Calculated properties

crystal  space group  functional  result
Ca2Zn5Si  No. 63  DFT (r2SCAN)  Ca 3d contribution to N(E_F) in states per eV per Ca atom 0.65; Zn 3d contribution to N(E_F) in states per eV per Zn atom 0.011; Si 3p contribution to N(E_F) in states per eV per Si atom 0.69
K2AgPbF6  No. 14  DFT (r2SCAN)  Ag 4d contribution to N(E_F) in states per eV per Ag atom 0.53; Pb 6s contribution to N(E_F) in states per eV per Pb atom 0.41; Pb 6p contribution to N(E_F) in states per eV per Pb atom 0.013; F 2p contribution to N(E_F) in states per eV per F atom 0.14
CaZn2Ga2  I4/mmm  DFT (r2SCAN)  Ca 3d contribution to N(E_F) in states per eV per Ca atom 0.36; Zn 3d contribution to N(E_F) in states per eV per Zn atom 0.011; Ga 4s contribution to N(E_F) in states per eV per Ga atom 0.059; Ga 4p contribution to N(E_F) in states per eV per Ga atom 0.37
Ca2Au3Al4Ge  No. 115  DFT (r2SCAN)  Ca 3d contribution to N(E_F) in states per eV per Ca atom 0.42; Au 5d contribution to N(E_F) in states per eV per Au atom 0.088; Al 3p contribution to N(E_F) in states per eV per Al atom 0.44; Ge 4s contribution to N(E_F) in states per eV per Ge atom 0.084; Ge 4p contribution to N(E_F) in states per eV per Ge atom 0.30